| Crystal | Symmetry | Functional | Result |
|---|---|---|---|
| Rb2LiBiCl6 | P4/mmm | PET-MAD-S 1.6 (machine-learned potential) | GH 11.65 GPa; Hill-averaged Young's modulus 29.70 GPa; C11 61.97 GPa; C12 11.47 GPa; C13 9.83 GPa; C33 26.84 GPa |
| Ir3CoHf4Sb4 | P-43m | MACE-MPA-0 (machine-learned potential) | GH 70.00 GPa; Hill-averaged Young's modulus 183.6 GPa; C11 265.5 GPa; C12 110.3 GPa; C44 65.36 GPa; νH 0.311 |
| Co2VSi6 | P-3m1 | MACE-MPA-0 (machine-learned potential) | GH 61.55 GPa; Hill-averaged Young's modulus 160.1 GPa; C11 229.7 GPa; C12 111.1 GPa; C13 91.42 GPa; C33 174.2 GPa |
| Zn2SSe | R3m | DFT-PBE | GH 29.73 GPa; Hill-averaged Young's modulus 77.10 GPa; structural energy difference relative to the P3m1 form -3.39 meV per atom |